DFT results

We ran DFT (r2SCAN) on an O atom (of a hydroxyl; neighbours In at 2.31 Å (which has 4 O), In at 2.40 Å (6 O), In at 2.46 Å (7 O), In at 2.57 Å (6 O); H at 0.976 Å; 0.98 Å from the defect) at interstitial H (charge -1; as a hydroxyl; nearest metals Zn at 2.3 Å, In at 2.5 Å, In at 2.6 Å, In at 2.7 Å and In at 2.9 Å) in a-InGaZnO4 (cooling rate 270 K/ps) (remark: not checked against measurements; a learned potential made the glass; metals trap two of the electrons, and in HSE06 such forms are almost never as stable as charge +1; without the cell's charged background, about 0.2 eV higher per unit of positive charge; with the core hole its sign may differ) and found that its O 1s binding energy shift in the initial-state approximation, relative to the O mean in the pristine film is 0.57 eV and its change in the atom's initial-state O 1s binding energy on introducing the defect is 0.60 eV.